DFT results

Within transition-state theory on r2SCAN+rVV10, the reaction H2(g) + CH3* → H* + CH4(g) (exchange with a surface group; the molecule's H atom bonds to the surface group's C atom, and the rest of the molecule stays on the surface) at a surface Ga atom on otherwise uncovered (110) surface of GaSb (adjacent Sb-H group, surface supercell of 1.58 nm²) (remark: not checked against measurements) is found to have a log10 r (r in s⁻¹ per free site), from the gas phase at 1 Torr and 400 °C of -7.0, a log10 r (r in s⁻¹ per free site), from the gas phase at 1 Torr and 550 °C of -5.1 and a log10 r (r in s⁻¹ per free site), from the gas phase at 1 Torr and 700 °C of -3.8.
The reaction OH* + H2O2 → OOH* + H2O (surface group's replacement) on hydroxylated (010) surface of β-Ga2O3 with terminal and bridging OH densities of 5.8 and 5.8 nm⁻², respectively (periodic surface cell, 1.37 nm²) was studied in transition-state theory on HSE06-D3(BJ)//r2SCAN+rVV10 (remark: not checked against measurements; the products lie above the transition state), where its log10 r (r in s⁻¹ per free site), from the gas phase at 1 Torr and 300 °C equals 4.9, its log10 r (r in s⁻¹ per free site), from the gas phase at 1 Torr and 400 °C equals 4.3, its log10 of the rate constant in s⁻¹ from the adsorbed state at 100 °C equals 7.8, its log10 of the rate constant in s⁻¹ from the adsorbed state at 200 °C equals 8.8, its log10 of the rate constant in s⁻¹ from the adsorbed state at 300 °C equals 9.4 and its log10 of the rate constant in s⁻¹ from the adsorbed state at 400 °C equals 9.9.
Within transition-state theory on rev-vdW-DF2//r2SCAN+rVV10, the etch step CHF3(g) → CHF2 (on 1 O) + F (on 1 W) (CHF3 breaking its C-F bond) on clean m-WO3(001) (1.08 nm^2 surface supercell) (remark: not checked against measurements; a lower path may exist) is found to have a log10 r (r in s⁻¹ per free site) from the gas phase at 1 Torr, 25 °C of -20.0, a log10 r (r in s⁻¹ per free site) from the gas phase at 1 Torr, 250 °C of -11.0, a log10 r (r in s⁻¹ per free site) from the gas phase at 1 Torr, 600 °C of -5.9, a log10 of the rate constant (s⁻¹) from the adsorbed state at 25 °C of -14.6, a log10 of the rate constant (s⁻¹) from the adsorbed state at 250 °C of -3.3 and a log10 of the rate constant (s⁻¹) from the adsorbed state at 600 °C of 2.8.
The reaction PH3(g) → PH2* + H* (dissociative adsorption; PH2 goes to the Ga atom and H to the N atom) at two bonded surface atoms (bare Ga and bare N) on clean (10-10) face of GaN (periodic surface cell, 1.32 nm²) was studied in transition-state theory on r2SCAN+rVV10 (remark: this method missed its lab check on barriers), where its log10 r (r in s⁻¹ per free site), from the gas phase at 1 Torr and 700 °C equals 3.6, its log10 r (r in s⁻¹ per free site), from the gas phase at 1 Torr and 900 °C equals 3.6, its log10 r (r in s⁻¹ per free site), from the gas phase at 1 Torr and 1100 °C equals 3.6, its log10 of the rate constant in s⁻¹ from the adsorbed state at 700 °C equals 9.2, its log10 of the rate constant in s⁻¹ from the adsorbed state at 900 °C equals 9.9 and its log10 of the rate constant in s⁻¹ from the adsorbed state at 1100 °C equals 10.4.
Within transition-state theory on HSE06-D3(BJ)//r2SCAN+rVV10, the etch step NF3(g) → F (on 1 In) + NF2 (on 1 As) (NF3 breaking its N-F bond) on bare (110) surface of In0.5Ga0.5As (supercell cross-section 1.46 nm²) (remark: not checked against measurements; the alloy is an ordered stand-in) is found to have a log₁₀ of the barrier-crossing rate (s⁻¹ per free site) from the gas phase at 25 °C and 1 Torr of -0.9, a log₁₀ of the barrier-crossing rate (s⁻¹ per free site) from the gas phase at 250 °C and 1 Torr of 0.6, a log₁₀ of the barrier-crossing rate (s⁻¹ per free site) from the gas phase at 600 °C and 1 Torr of 1.6, a log10 of the rate constant in s⁻¹ for reaction from the adsorbed state at 25 °C of 7.2 and a log10 of the rate constant in s⁻¹ for reaction from the adsorbed state at 250 °C of 9.4.
The ligand transfer F* + TiCl4 → Cl* + TiFCl3, which hands Cl to a top Zr atom (originally bonded to 6 F; already with 1 Cl in place of as many F) on β-ZrF4(100) slab (1.54 nm^2 surface supercell) was studied in transition-state theory on ωB97M-V//r2SCAN+rVV10 (remark: r2SCAN+rVV10 missed its lab check on barriers; a higher saddle may lie on the way; a lower path may exist; the products lie above the transition state), where its log10 r (r in s⁻¹ per free site) from the gas phase at 1 Torr, 150 °C equals -1.6, its log10 r (r in s⁻¹ per free site) from the gas phase at 1 Torr, 250 °C equals -1.2, its log10 r (r in s⁻¹ per free site) from the gas phase at 1 Torr, 350 °C equals -0.9, its log10 of the rate constant (s⁻¹) from the adsorbed state at 150 °C equals 2.0, its log10 of the rate constant (s⁻¹) from the adsorbed state at 250 °C equals 4.1 and its log10 of the rate constant (s⁻¹) from the adsorbed state at 350 °C equals 5.4.
The reaction Si2H6(g) → SiH3* + SiH3* (dissociative adsorption; SiH3 goes to the In atom and SiH3 to the As atom) at two bonded surface atoms (bare In and bare As) on clean InAs(110) (1.57 nm² cell) was studied in transition-state theory on RPBE//r2SCAN+rVV10 (remark: r2SCAN+rVV10 missed its lab check on barriers), where its log10 r (r in s⁻¹ per free site), from the gas phase at 1 Torr and 400 °C equals -10.2, its log10 r (r in s⁻¹ per free site), from the gas phase at 1 Torr and 550 °C equals -7.9 and its log10 r (r in s⁻¹ per free site), from the gas phase at 1 Torr and 700 °C equals -6.3.
The etch step H2O2(g) → H2O (near the surface, with no covalent bond to it) + O (on a further Ge and its neighbour Ge), with the surface's Ge-Ge and Ge-Ge parted (the first reaction of H2O2 near the Ge-Ge back bond of (*Ge)(*Si)(*SiH)GeH) on H-terminated Si0.5Ge0.5(100)-(2×1) with one H per dimer atom (near the site: one Ge that starts bonded to Si at 2.38, Ge at 2.44, Ge at 2.44 and Ge at 2.46 Å, 1.22 nm² cell) was studied in transition-state theory on RPBE//r2SCAN+rVV10 (remark: r2SCAN+rVV10 missed its lab check on barriers; another bond may react more easily; one random arrangement of the alloy), where its log₁₀ of the barrier-crossing rate (s⁻¹ per free site) from the gas phase at 25 °C and 1 Torr equals -10.6, its log₁₀ of the barrier-crossing rate (s⁻¹ per free site) from the gas phase at 250 °C and 1 Torr equals -4.7 and its log₁₀ of the barrier-crossing rate (s⁻¹ per free site) from the gas phase at 600 °C and 1 Torr equals -1.3.